Simulation summary

In_Si near the a-SiO2/a-InGaZnO4 interface, distance to interface 2 = 5.8 Å, in a-SiO2, O coordination number 4 by DFT-HSE06 (remark: one site in one model; involves a charge at which the stack's own anions bond to each other; not converged with the cell's size; this method missed its lab check; includes rebonding) -> vertical CTL (+2 → +1) referenced to the VBM of a-InGaZnO4 3.06 eV, Franck-Condon relaxation energy in charge state +1 after the vertical transition from +2 1.71 eV, configuration-coordinate difference ΔQ between the +2 and +1 charge states 7.6 amu^½ Å
near-interfacial O_i defect in an a-HfO2/a-InGaZnO4 stack, 3.8 Å from interface 1 on the amorphous HfO2 side, 3 Hf neighbours at q = +2, 1 Ga, 2 Hf and 1 In neighbours at q = -2 by DFT-HSE06 (remark: one site in one model; one charge is only metastable; the defect moves or rebonds away from this site; this method missed its lab check; includes rebonding) -> vertical CTL (-1 → 0) referenced to the VBM of a-InGaZnO4 0.45 eV, Franck-Condon relaxation energy in charge state 0 after the vertical transition from -1 2.51 eV, configuration-coordinate difference ΔQ between the 0 and -1 charge states 6.1 amu^½ Å